Q: What does PBEsol give for 2H-CuAlO2 (P63/mmc)?
A: The shear modulus of elasticity is 83 GPa and the modulus of elasticity in tension is 217 GPa.

Q: What does r2SCAN give for CsK$_{2}$Bi$_{2}$Ta$_{3}$O$_{12}$ (C2/m, No. 12)?
A: The bulk elastic modulus is 46 GPa.

Task: estimate the PBEsol result for Nb3WIr2Pt6 (Pmm2).
Answer: shear modulus of elasticity 131 GPa and modulus of elasticity in tension 343 GPa

Q: What does r2SCAN give for Hf2PbB3 (P-6m2)?
A: The theoretical band gap is 0.00 eV.

Q: What does r2SCAN+U+rVV10 give for the (100) surface of Li2V4O11 (P-1)?
A: The specific surface energy is 0.27 J m-2.

Q: What does r2SCAN give for Co$_{2}$Ir$_{3}$ (P6$_{3}$/mmc, No. 194)?
A: The largest atomic magnetic moment is 2.08 μB, the volume magnetization μ$_{0M}$ is 0.00 T, the unsigned degree of spin polarisation at E$_{F}$ is 0.00 % and the FM stabilisation energy against the most favourable competing order is -35 meV per magnetic atom.

Task: estimate the r2SCAN result for an interstitial C atom in NiPt$_{5}$ (I4/mmm, No. 139).
Answer: binding energy E$_{b}$ of one inserted C atom -0.55 eV, volume occupied by a single inserted C atom 2.4 Å3 and change in total magnetization of the cell upon insertion of one C atom -4.05 μB

Task: estimate the r2SCAN result for GdY$_{6}$HfSi$_{8}$O$_{28}$ (P1, No. 1) (remark: the magnetic order is undecided).
Answer: largest atomic magnetic moment 6.78 μB, volume magnetization μ$_{0M}$ 0.12 T and FM stabilisation energy against the most favourable competing order -28 meV per magnetic atom

Q: What does r2SCAN+rVV10 give for post-perovskite CaPtO$_{3}$?
A: The shear modulus of elasticity is 83 GPa and the modulus of elasticity in tension is 215 GPa.

Task: estimate the r2SCAN+rVV10 result for Y16Bi15Te17 (P-42m).
Answer: bulk elastic modulus 63 GPa

Task: estimate the HSE06 result for Ba$_{2}$NdBiO$_{6}$ (P2$_{1}$/c, No. 14) (remark: 4f levels left out).
Answer: theoretical band gap 3.55 eV

Q: What does r2SCAN+U, at the ground state's structure give for Lu$_{2}$SCl$_{4}$ (P-1, No. 2)?
A: The estimated energy of the trivalent cerium 5d state below the bottom of the conduction band is 0.77 eV.

Q: What does r2SCAN give for the (10-1) surface of AgMg26Se26At (Cm)?
A: The specific surface energy is 0.51 J m-2.

Task: estimate the r2SCAN+rVV10 result for the (0001) surface of WMoSe3S (P-3m1) (remark: about 0.8 eV less on a face of like energy).
Answer: depth of the valence band maximum below the vacuum level in semilocal DFT 5.35 eV and electron affinity E$_{ea}$ calculated with a semilocal XC functional 4.76 eV

Task: estimate the HSE06 result for Ni4GeO6 (Pmma).
Answer: average volume per atom 9.8 A^3/atom

Task: estimate the r2SCAN result for the (102) facet of LiLa$_{2}$CuO$_{2}$Se$_{2}$ (P4/nmm, No. 129).
Answer: specific surface energy 0.79 J m-2